Simulation summary

Compound	Symmetry	Case	Functional	Remark	Smallest-magnitude principal value of the ⁷³Ge hyperfine tensor [MHz]	⁷³Ge principal hyperfine coupling constant of intermediate magnitude [MHz]	Principal component of A(⁷³Ge) with the largest absolute value [MHz]
diamond-cubic Ge	Fd-3m	In on Ge's site next to a vacancy of Ge, at the measured lattice, charge -2, spin 1/2, about C2h symmetry, nucleus: Ge with 4 Ge at 2.44 to 2.45 Å, 4.13 Å from the atom with the most spin, mean of 4 alike, the higher in isotropic coupling's size of 2 such	HSE06	probably depends on the cell's size; sensitive to the k-mesh; the isotropic part lacks core polarization	-2.12	-2.16	-4.97
rutile germania	P4_2/mnm, No. 136	substitutional vanadium impurity at the germanium site, charge -1, spin 1, about D2h symmetry, nucleus: Ge with 6 O at 1.85 to 1.93 Å, 3.42 Å from the atom with the most spin, mean of 4 alike	HSE06	the isotropic part lacks core polarization	-3.01	-3.02	-3.38
diamond (carbon)	-	germanium–vacancy pair (Ge_C–V_C), charge +1, spin 1/2, about C2h symmetry, nucleus: Ge with 6 C at 2.02 to 2.04 Å, part of the defect, 2.02 Å from the atom with the most spin	HSE06	the isotropic part lacks core polarization	59.7	62.4	63.4